{"formula": "ruthenium thermal ALD on Ru(0001), metal precursor Ru(C5H5)2, co-reactant N₂O", "case": "doses: 10 Pa for 2 s then 100 Pa for 10 s, with 5 s purges", "xc": "a mean-field microkinetic model on RPBE//rev-vdW-DF2 (worse than guessing on published processes)", "remark": "this model missed its lab check; the model has no sink for the precursor's carbon, so any that stays limits growth; no growth of Ru; that may be false, as this functional puts deposition too far uphill", "net Ru GPC at 400 °C [atoms/nm²]": -0.0079}